DFT results

gas-phase DI channel e⁻ + WClBr₄ → 2e⁻ + WBr₄⁺ + Cl / r2SCAN-D4//ωB97X-D3(BJ) (remark: not checked against measurements) / thermodynamic threshold energy at 0 K: 10.48 eV
the gas-phase dissociative electron attachment e⁻ + SnH3Cl → SnH2Cl⁻ + H / PBE0-D3(BJ)//ωB97X-D3(BJ) (remark: not checked against measurements) / thermodynamic threshold energy at 0 K: 0.54 eV
dissociative electron attachment to gas-phase RhCl₃ yielding Cl⁻ and RhCl₂ / PBE0-D3(BJ)//ωB97X-D3(BJ) (remark: not checked against measurements; a ground state's spin is unsure) / thermodynamic threshold energy at 0 K: -1.52 eV
gas-phase electron-impact dissociative ionization Cu(allyl) + e⁻ → allyl⁺ + Cu + 2e⁻ / PBE0-D3(BJ)//ωB97X-D3(BJ) (remark: not checked against measurements) / thermodynamic threshold energy at 0 K: 9.85 eV
gas-phase EI fragmentation pathway BCl(NH₃) + e⁻ → B(NH₃) + Cl⁺ + 2e⁻ / B2GP-PLYP-D3(BJ)//ωB97X-D3(BJ) (remark: not checked against measurements) / thermodynamic threshold energy at 0 K: 17.73 eV
gas-phase dissociative ionization e⁻ + AlCl2(dmp) → AlCl(dmp)⁺ + Cl + 2 e⁻, dmp: 3-dimethylaminopropyl / ωB97M-V//ωB97X-D3(BJ) (remark: not checked against measurements) / thermodynamic threshold energy at 0 K: 10.67 eV
the gas-phase dissociative ionization e⁻ + CH2SH → H2CS⁺ + H + 2 e⁻, parent molecule: sulfanylmethyl radical / B2GP-PLYP-D3(BJ)//ωB97X-D3(BJ) (remark: not checked against measurements) / thermodynamic threshold energy at 0 K: 11.06 eV
gas-phase dissociative electron attachment e⁻ + MgMe → Mg + CH3⁻ / CCSD(T)//ωB97X-D3(BJ) (remark: not checked against measurements) / thermodynamic threshold energy at 0 K: 0.96 eV
the gas-phase dissociative ionization e⁻ + ZnMeF → ZnF + CH3⁺ + 2 e⁻ / B2GP-PLYP-D3(BJ)//ωB97X-D3(BJ) (remark: not checked against measurements) / thermodynamic threshold energy at 0 K: 12.95 eV
gas-phase dissociative electron attachment e⁻ + CuCp(CNMe) → CuCp⁻ + CNMe, CNMe: methyl isocyanide / r2SCAN-D4//ωB97X-D3(BJ) (remark: not checked against measurements; a structure keeps a stray imaginary mode) / thermodynamic threshold energy at 0 K: 1.64 eV
gas-phase dissociative ionization e⁻ + Mo(OMe) → Mo + OCH3⁺ (rearranged) + 2 e⁻ / ωB97M-V//ωB97X-D3(BJ) (remark: not checked against measurements) / thermodynamic threshold energy at 0 K: 10.19 eV
gas-phase dissociative ionization e⁻ + Y(vinyl)Cl2 → Y(vinyl)Cl + Cl⁺ + 2 e⁻ / ωB97M-V//ωB97X-D3(BJ) (remark: not checked against measurements) / thermodynamic threshold energy at 0 K: 18.41 eV